formula; symmetry; theory; result; lab value
Lu5Si3; P6_3/mcm; r2SCAN; "ρ_calc 8.95 g/cm³; signed distance to the hull of all other phases (positive above) -70 meV per atom; E_coh per atom 5.22 eV atom⁻¹; N(EF) 0.46 per eV per atom"; density 8.884 g/cm³ (X-ray)
MgZnSeS; P3m1; r2SCAN; "ρ_calc 3.66 g/cm³; signed distance to the hull of all other phases (positive above) 24 meV per atom; E_coh per atom 3.41 eV atom⁻¹"; -
ordered Hg0.8Zn0.2Te; R3m; r2SCAN+rVV10; "ρ_calc 7.49 g/cm³; signed distance to the hull of all other phases (positive above) 14 meV per atom; E_coh per atom 1.94 eV atom⁻¹"; -
Li8Pr7Ge10; Cmmm; r2SCAN+rVV10; "ρ_calc 5.68 g/cm³; signed distance to the hull of all other phases (positive above) -1 meV per atom; N(EF) 0.14 per eV per atom"; -
Ti2Si; I4/mcm; r2SCAN; "ρ_calc 4.42 g/cm³; signed distance to the hull of all other phases (positive above) -2 meV per atom; N(EF) 0.43 per eV per atom"; -
Ba2GeP2; P2_1/c; r2SCAN+rVV10; "ρ_calc 4.62 g/cm³; signed distance to the hull of all other phases (positive above) -33 meV per atom; E_coh per atom 4.19 eV atom⁻¹"; -
In2AsTe; P4/mmm; r2SCAN; "ρ_calc 6.78 g/cm³; signed distance to the hull of all other phases (positive above) 202 meV per atom; E_coh per atom 2.72 eV atom⁻¹; N(EF) 0.22 per eV per atom"; -
AsTeSe2; P1; r2SCAN; "ρ_calc 4.08 g/cm³; signed distance to the hull of all other phases (positive above) 37 meV per atom; E_coh per atom 2.61 eV atom⁻¹"; -
ZnAl10O16; R3m; HSE06; "ρ_calc 3.93 g/cm³; signed distance to the hull of all other phases (positive above) 27 meV per atom"; -
WMo2MnB4; Amm2; r2SCAN; "ρ_calc 9.87 g/cm³; signed distance to the hull of all other phases (positive above) 24 meV per atom; E_coh per atom 6.36 eV atom⁻¹; N(EF) 0.37 per eV per atom"; -
Mg3Os2P2; C2/m; r2SCAN; "ρ_calc 7.39 g/cm³; E_coh per atom 4.28 eV atom⁻¹; N(EF) 0.314 per eV per atom"; -
beta-Ca2SiO4; P2_1/c; r2SCAN; "ρ_calc 3.33 g/cm³; signed distance to the hull of all other phases (positive above) 14 meV per atom; E_coh per atom 6.20 eV atom⁻¹"; density 3.338 g/cm³ (larnite, β, 298 K, X-ray diffraction)
PbSe2; R-3m; r2SCAN+rVV10; "ρ_calc 7.67 g/cm³; signed distance to the hull of all other phases (positive above) 299 meV per atom; E_coh per atom 2.98 eV atom⁻¹; N(EF) 0.52 per eV per atom"; -
Cd2MnTe3; P3m1; r2SCAN+rVV10; "ρ_calc 5.50 g/cm³; signed distance to the hull of all other phases (positive above) 15 meV per atom; E_coh per atom 2.79 eV atom⁻¹"; -
LuPt2Al; P6_3/mmc; r2SCAN; "ρ_calc 13.67 g/cm³; E_coh per atom 6.08 eV atom⁻¹; N(EF) 0.536 per eV per atom"; -
PrNi2B2C; I4/mmm; r2SCAN; "ρ_calc 7.08 g/cm³; signed distance to the hull of all other phases (positive above) -19 meV per atom; N(EF) 0.35 per eV per atom"; -